We ran HSE06 on Li2Ni13Au5 [No. 1] (close pair) (remark: doubtful: it includes the strain energy of another functional's geometry) and found that its pair interaction energy E_int (negative values indicate attraction) is 2.284 eV.
We ran r²SCAN+SOC on Al substituting for Ga in ZrAuGa2 [P4/mmm] (1 in 16) and found that its electronic density of states near the Fermi level (within about 0.4 eV) is 0.365 states/eV per atom.
We ran HSE06 on P_N (site 1 of 4) in ordered Sc0.875Al0.125N [No. 47] (1 in 16) and found that its computed maximum gap around the Fermi energy is 0.779 eV and its computed energy gap between occupied and unoccupied states is 0.779 eV.
We ran HSE06 on the Au2Ag8Zn (001) surface [No. 12] (12.3 Å film) and found that its work function Φ is 4.20 eV.
When the Rh2Si (100) surface [No. 62] (10.7 Å film) is calculated with GGA-PBEsol, the work function Φ is 4.56 eV.
When Zr4NbC5 [No. 139] is calculated with optB86b-vdW, the formation energy is -0.93 eV/atom.
We ran r²SCAN on BiSb3S6 [P21/m] and found that its formation energy is -0.33 eV/atom.
When MgIrP [Pnma] is calculated with HSE06, the electronic density of states near the Fermi level (within about 0.4 eV) is 0.232 states/eV per atom.
We ran PET-OMat-S (machine-learned potential) on Fe13Co2Ir [No. 123] and found that its elastic tensor component C44 is 110.0 GPa, its ω_max(Γ) of the simulation cell is 305.6 1/cm, its mixing enthalpy with respect to P4/mmm Fe13Ir3 and P4/mmm Fe13Co3 is 0.973 meV per atom, its isotropic Poisson ratio (VRH) is 0.264, its longitudinal wave speed cL in a polycrystal is 5.493 km/s and its aggregate shear-wave velocity VS is 3.110 km/s.
When Fe2Sb2SeS [P-1] is calculated with r²SCAN, the formation energy is -0.20 eV/atom.
We ran r²SCAN on InSb2O4Cl [No. 123] and found that its a-axis lattice constant is 3.720 Å, its c-axis length is 8.740 Å, its mass per unit volume is 6.287 g/cm³, its average nearest-neighbor distance is 2.305 Å and its mean interatomic distance between chlorine and its 20 nearest neighbouring atoms is 3.476 Å.
When PbSnSe2 [P4/nmm] is calculated with mBEEF (remark: doubtful: it includes the strain energy of another functional's geometry), the formation energy is -0.41 eV/atom.
When a neutral O vacancy (site 1 of 3) in LaTeO4F [C2/m] (28-atom cell) is calculated with r²SCAN, the computed maximum gap around the Fermi energy is 3.127 eV and the computed energy gap between occupied and unoccupied states is 3.127 eV.
We ran vdW-DF-cx on the (100) surface of AuAl [P4/nmm] (10.6 Å film) and found that its electronic density of states near the Fermi level (within about 0.2 eV) is 0.320 states/eV per atom.
When the Ti4MoC4 (100) surface [No. 87] (13.5 Å film) is calculated with r²SCAN+SOC, the work function Φ is 3.78 eV.
When S_Se in ordered Mg0.5Cd0.25Zn0.25Se [No. 121] (1 in 16) is calculated with HSE06 (remark: doubtful: it includes the strain energy of another functional's geometry), the substitution energy is -0.18 eV.
We ran LDA on the (100) surface of CaMgZn2Al [I-4m2] (6.3 Å film) and found that its electronic density of states near the Fermi level (within about 0.2 eV) is 0.610 states/eV per atom.
We ran GGA-PBEsol on the Ti5InBi2 (101) surface [No. 140] (12.0 Å film) and found that its work function Φ is 3.98 eV.
We ran PET-OMat-S (machine-learned potential) on Ag3Rh3Co6Al4 [Cm] and found that its GH is 57.08 GPa, its aggregate Young's modulus Y (VRH) is 152.0 GPa, its ω_max(Γ) of the simulation cell is 334.9 1/cm, its isotropic Poisson ratio (VRH) is 0.331, its longitudinal wave speed cL in a polycrystal is 5.188 km/s and its aggregate shear-wave velocity VS is 2.606 km/s.
We ran r²SCAN on P_Al in sapphire (alumina) (1 in 16) and found that its substitution energy is 7.87 eV.
When the Ti2GaC (11-20) surface [No. 166] (4.6 Å film) is calculated with GGA-PBEsol, the E_surf is 2.63 J/m².
When BaZnGa [No. 194] is calculated with rev-vdW-DF2, the electronic density of states near the Fermi level (within about 0.2 eV) is 0.830 states/eV per atom.
When the (10-10) surface of Sc4Rh2AuCu [R-3m] (6.6 Å film) is calculated with SOGGA, the work function Φ is 3.42 eV.
We ran r²SCAN on NbRh [No. 51] and found that its a-axis lattice constant is 13.68 Å, its cell parameter along the b axis is 2.842 Å and its c-axis length is 4.831 Å.
We ran GGA-PBEsol on YAu6Al [C2/m] and found that its average volume per atom is 17.8 Å3/atom.
We ran GGA-PBEsol on a neutral Ge vacancy (next to 3 Ge and 1 Si) in Ge3Si [Pmmn] (32-atom cell) and found that its computed energy gap between occupied and unoccupied states is 0.000 eV.
We ran LDA on the (100) surface of ZrNb2N [P4/nmm] (4.9 Å film) and found that its work function Φ is 3.71 eV.
When Bi_Mg in alpha-PbO2-type magnesium fluoride (1 in 8) is calculated with mBJ, the total magnetization of the cell is 1 μB and the max. atomic spin moment ms is 0.523 μB.
We ran HSE06 on Li_Mn in TiVWMn [No. 216] (1 in 8) and found that its electronic density of states near the Fermi level (within about 0.4 eV) is 0.975 states/eV per atom.
We ran r²SCAN on the NbW2AlN4 (11-20) surface [No. 156] (4.5 Å film) and found that its conduction band minimum below the vacuum level is 3.30 eV.
When the ordered Zr0.8Ti0.2In (110) surface [No. 123] (4.4 Å film) is calculated with GGA-PBEsol, the electronic density of states near the Fermi level (within about 0.2 eV) is 2.220 states/eV per atom.
We ran LDA on V_Sn^0 (next to 2 Ge and 2 Si) in ordered Sn0.25Ge0.625Si0.125 [No. 6] (32-atom cell) and found that its electronic density of states near the Fermi level (within about 0.4 eV) is 0.249 states/eV per atom.